DFT results

compound; symmetry; method; plasma frequency [eV]; rms Fermi velocity [×10⁵ m/s]; resistivity times mean free path [×10⁻¹⁶ Ω m²]; lowest plasma frequency [eV]; highest plasma frequency [eV]; resistivity times mean free path along best axis [×10⁻¹⁶ Ω m²]
Cu5Ge4; C2; r2SCAN; 5.33; 6.76; 12.7; 4.73; 5.74; 11.4